Calculations on SeO2 [Pmc2_1] (at 2 GPa) with DFT-LDA yield a computed band gap of 3.63 eV.
With r2SCAN+D3(BJ), we obtain for Sb4S2Se3Te [Pm] (remark: doubtful) a refractive index at 193 nm of 0.952.
Calculations on YFe2Ge2 [I4/mmm] (+2.25% biaxial strain in the (001) plane) with DFT (PBEsol) (remark: doubtful) yield a mean in-plane stress, positive in tension of 3.085 GPa and a spin polarisation near the Fermi level of -38.26 %.
Calculations on Ba3Sc2Cr2As2O5 [I4/mmm] (-3% biaxial strain in the (100) plane) with HSE06 hybrid DFT yield a computed band gap of 0.00 eV.
With r2SCAN meta-GGA, we obtain for Hg2PoTe [P4/mmm] (+3% uniaxial strain along [110]) a lattice constant a of 4.418 Å, a lattice constant c of 6.114 Å, a density of 10.27 g/cm³, a mean distance to the nearest neighbour of 3.057 Å, a shortest distance from Po to its first shell of neighbours of 3.057 Å and a longest distance from Po to its first shell of neighbours of 3.184 Å.
Calculations on In4Ga3AlAs8 [P-4m2] with HSE06 hybrid DFT yield a volume of 25.6 Å³/atom.
With DFT-LDA, we obtain for Re2Se3Te [P-6m2] a density of states within about 0.4 eV of the Fermi level of 0.947 states/eV per atom, a largest spin moment on one atom of 0.000 μB and a spin polarisation near the Fermi level of 1.97 %.
Calculations on Mn3Ga [Pm-3m] with revTPSS yield a formation energy of -0.04 eV/atom.
With MEAM (force field), we obtain for Fe5Co2Ni [R3m] a volume of 11.5 Å³/atom.
Calculations on Au3InSn2 [P4mm] (on the lattice of Co3InSn2) with vdW-DF-C09 yield a density of states within about 0.2 eV of the Fermi level of 0.288 states/eV per atom.
With HSE06 hybrid DFT, we obtain for AgAlS2 [P42/m] a bulk modulus of 7 GPa.
With PET-OMat-S (machine-learned potential), we obtain for YNi4Cd [F-43m] (-0.5% biaxial strain in the (001) plane) an energy relative to the unstrained cell of 0.448 meV/atom and a mean in-plane stress, positive in tension of -1.010 GPa.